Computed values

ZrFe3 (Pm-3m), (110) surface by r²SCAN => surface energy 1.57 J/m²
LaPdSn (Pnma, #62), (010) slab by PBEsol => surface energy 1.05 J/m²